| compound | symmetry | system | theory | result |
|---|---|---|---|---|
| Ag1 F6 In1 Mg1 | P42nm | hole carriers | HSE06 with spin–orbit coupling | highest power factor over relaxation time (300 K) 28 ×10¹⁰ W/(m K² s); highest power factor over relaxation time (600 K) 29 ×10¹⁰ W/(m K² s); highest power factor over relaxation time (900 K) 25 ×10¹⁰ W/(m K² s) |
| Al1 Co1 La2 O6 | R-3 | evaluated at temperature T = 600 K | r²SCAN+U | median free path (heat carriers) 1.3 nm; median speed (heat carriers) 2.7 km/s; median lifetime (heat carriers) 0.48 ps |
| cassiterite (SnO2) | - | - | r²SCAN | band gap's slope at 300 K (by vibrations at a fixed lattice) -0.40 meV/K; band gap's zero point shift (by vibrations at a fixed lattice) -304 meV; band gap's shift at 300 K (by vibrations at a fixed lattice) -365 meV |
| Cl2 O1 Pd2 | I41/amd | - | r²SCAN | formation energy -0.61 eV/atom |
| MnPd4Au3 | I4/mmm | - | GGA-PBEsol | resistivity at 300 K 4.1 μΩ cm |
| raspite (PbWO4) | P21/c | - | r²SCAN | hole Frohlich coupling 3.11; hole polaron binding 151 meV; hole polaron mass 2.0 m_e; mean longitudinal polar phonon 46 meV |
| O8 Re2 Zn1 | P-3m1 | hole carriers | r²SCAN with spin–orbit coupling | Seebeck coefficient at 900 K (doping 1e+18 per cm³) 870 μV/K; Seebeck coefficient at 900 K (doping 1e+19 per cm³) 671 μV/K; Seebeck coefficient at 900 K (doping 1e+20 per cm³) 473 μV/K; Seebeck coefficient at 900 K (doping 1e+21 per cm³) 275 μV/K |
| Cd1 Te2 Zn1 | R3m | - | r²SCAN | refractive indices for light polarised (across c) 2.778; refractive indices for light polarised (along c) 2.792 |